Task: estimate the MACE-MPA-0 (machine-learned potential) result for the (101̄0) hexagonal tantalum niobium nitride TaNb₅N₆ surface (P6̄2m) (4.4 Å thick film).
Answer: surface energy 2.53 J/m2

Task: estimate the LDA result for the (1 0 0) orthorhombic ordered Mg₀.₅Zn₀.₅O surface (Pmn2₁) (9.9 Å thick film) (remark: doubtful: it includes the strain energy of another functional's geometry).
Answer: surface energy 1.34 J/m2

Task: estimate the SevenNet-l3i5+D3(BJ) (machine-learned potential) result for the (112̄0) rhombohedral lutetium scandium nickel antimonide LuScNi₂Sb₂ surface (R3m) (4.3 Å thick film).
Answer: surface energy 1.61 J/m2

Task: estimate the PBEsol result for the (0 0 1) monoclinic ordered Hf₀.₅Ti₀.₅O₂ surface (P2₁) (10.1 Å thick film).
Answer: surface energy 2.58 J/m2

Q: What does PET-OMat-S (machine-learned potential) give for the (100) surface of IrNiGeSi (Pmn21) (5.3 Å film)?
A: The surface energy is 1.65 J/m2.

Q: What does MACE-MPA-0 (machine-learned potential) give for the (1 1 0) zincblende indium phosphide surface (4.2 Å thick film)?
A: The surface energy is 0.49 J/m2.
When the (110) surface of InP (F-43m) is measured, the surface energy is 0.86 J/m² (single crystal, (110) face, indentation bend fracture).

Task: estimate the PET-MAD-S 1.6 (machine-learned potential) result for the (101̄0) anti-NiAs-type niobium nitride surface (12.9 Å thick film).
Answer: surface energy 2.35 J/m2

Q: What does PBEsol give for the (112̄0) hexagonal intermetallic MnCo surface (P6̄m2) (7.3 Å thick film) (remark: doubtful)?
A: The surface energy is 3.83 J/m2.

Q: What does PBE give for the (001) surface of PtSn4 (Ccce) (12.8 Å film) (remark: doubtful: it includes the strain energy of another functional's geometry)?
A: The surface energy is 0.68 J/m2.

Q: What does PBEsol give for the (1 1 0) zincblende gallium arsenide surface (8.0 Å thick film)?
A: The surface energy is 0.68 J/m2.
Measurements on it find a surface energy of 0.86 J/m² (zinc-blende, (110) face).

Q: What does PBEsol give for the (112̄0) trigonal BGaAlSb₃ surface (P3m1) (6.2 Å thick film)?
A: The surface energy is 0.42 J/m2.

Task: estimate the PET-MAD-S 1.6 (machine-learned potential) result for the (010) surface of Ge2Sb2Te5 (Cm) (9.2 Å film).
Answer: surface energy 0.21 J/m2

Q: What does PBEsol give for the (0 1 0) orthorhombic intermetallic IrNiGaBi surface (Pmn2₁) (10.5 Å thick film)?
A: The surface energy is 1.52 J/m2.

Q: What does PBE give for the (112̄0) trigonal indium aluminum phosphide InAl₂P₃ surface (P3m1) (6.0 Å thick film)?
A: The surface energy is 0.79 J/m2.

Task: estimate the SevenNet-l3i5 (machine-learned potential) result for the (101̄0) hexagonal hafnium nitride surface (P6₃/mmc) (5.4 Å thick film).
Answer: surface energy 1.99 J/m2

Q: What does LDA give for the (1 0 0) tetragonal strontium palladium arsenide SrPd₂As₂ surface (I4/mmm) (8.7 Å thick film) (remark: doubtful: it includes the strain energy of another functional's geometry)?
A: The surface energy is 0.97 J/m2.

Q: What does PBEsol give for the (0 0 1) monoclinic intermetallic TaW₆ surface (C2/m) (21.0 Å thick film)?
A: The surface energy is 4.09 J/m2.

Task: estimate the SevenNet-l3i5+D3(BJ) (machine-learned potential) result for the (0001) alpha-quartz silica surface (P3₂21) (16.4 Å thick film).
Answer: surface energy 2.40 J/m2
In the lab, SiO2 (quartz, P3121) shows a mean surface energy of 0.78 J/m² (powder).

Task: estimate the PBE result for the (1 1 0) cubic gallium nitride surface (8.0 Å thick film) (remark: doubtful: it includes the strain energy of another functional's geometry).
Answer: surface energy 1.90 J/m2

Task: estimate the LDA result for the (101̄0) trigonal intermetallic PdNi surface (P3̄m1) (9.2 Å thick film) (remark: doubtful: it includes the strain energy of another functional's geometry).
Answer: surface energy 2.00 J/m2

Q: What does SevenNet-0 (machine-learned potential) give for the (100) surface of CsRbO2 (Imm2) (8.4 Å film)?
A: The surface energy is 0.29 J/m2.

Q: What does PBEsol give for the (0 1 0) orthorhombic chromium iron boride CrFeB₂ surface (Pmc2₁) (4.1 Å thick film) (remark: doubtful)?
A: The surface energy is 3.63 J/m2.

Task: estimate the r²SCAN result for the (0 1 0) orthorhombic In₃AsSb₂ surface (Imm2) (6.8 Å thick film).
Answer: surface energy 0.49 J/m2

Task: estimate the PBEsol result for the (0 1 0) orthorhombic nickel germanide surface (Pnma) (3.5 Å thick film).
Answer: surface energy 1.48 J/m2

Q: What does PET-OMAD-S (machine-learned potential) give for the (0 0 1) rocksalt titanium nitride surface (8.5 Å thick film)?
A: The surface energy is 1.36 J/m2.

Task: estimate the PBEsol result for the (101̄0) trigonal hafnium zirconium nitride HfZr₂N₃ surface (P3̄m1) (8.3 Å thick film).
Answer: surface energy 2.85 J/m2

Q: What does PW91 give for the (1 1 0) CsCl-type iron rhodium surface (4.2 Å thick film) (remark: doubtful: it includes the strain energy of another functional's geometry)?
A: The surface energy is 1.83 J/m2.

Q: What does rSCAN give for the (0 0 1) B1 lithium hydride surface (22.1 Å thick film)?
A: The surface energy is 0.36 J/m2.

Task: estimate the PET-OMat-S (machine-learned potential) result for the (101̄0) trigonal vanadium molybdenum arsenide VMoAs₂ surface (P3̄m1) (5.7 Å thick film).
Answer: surface energy 0.91 J/m2

Q: What does PBEsol give for the (0 1 0) orthorhombic ordered Ta₀.₅Nb₀.₅Sb surface (Imm2) (9.3 Å thick film)?
A: The surface energy is 1.97 J/m2.

Task: estimate the PET-OMat-S (machine-learned potential) result for the (1 1 0) tetragonal ordered Cd₀.₅Zn₀.₅Te surface (I4̄2d) (8.9 Å thick film).
Answer: surface energy 0.21 J/m2

Q: What does SevenNet-0 (machine-learned potential) give for the (1 0 0) tetragonal ZrGeTe surface (P4/nmm) (3.9 Å thick film)?
A: The surface energy is 0.65 J/m2.